First-principles data

Formula & Case & Method & Remark & gas permeation barrier, taken as the maximum insertion energy along the easiest path through the glass with respect to the free gas [eV] & Bottleneck energy of the easiest diffusion path through the glass, relative to the most stable site [eV] \\
\hline
hydrogenated amorphous silicon (a-Si:H) containing 10% hydrogen (H$_{12}$Si$_{108}$ supercell) & one Ar atom, at the bottleneck of one cell, 11-membered Si ring, centered 1.8 Å from the nearest atom of the unperturbed glass, shortest contact Ar–H 2.40 Å & r²SCAN on r²SCAN+rVV10 geometries & not checked against measurements; a learned potential made the glass; bonds of the glass change & 4.42 & 4.42 \\